Simulation summary

LDA run on t-phase Hf0.5Zr0.5O2 (P42/nmc) doped with 12.5% La (cation-site basis) and 6.25% F (anion-site basis), fully relaxed, single Hf14Zr14La4O60F4 SQS (remark: not checked against measurements; the tetragonal cell is distorted, and is tetragonal only on average) finished: pseudocubic short-axis length = 5.126 Å, intermediate pseudocubic lattice constant = 5.134 Å, longest pseudocubic lattice parameter = 5.174 Å
HSE06 run on monoclinic HfO2 [No. 14], Ni in an interstitial position, charge +3, spin 1/2, about C1 symmetry, nucleus: O with 1 Ni at 1.83 Å and 3 Hf at 2.19 to 2.28 Å, 1.83 Å from the atom with the most spin finished: smallest-magnitude principal value of the ¹⁷O hyperfine tensor = 2.70 MHz, principal component of A(¹⁷O) with the second-largest magnitude = -7.05 MHz, ¹⁷O A-tensor eigenvalue of largest magnitude = -7.21 MHz, A_iso^core(¹⁷O) = -4.42 MHz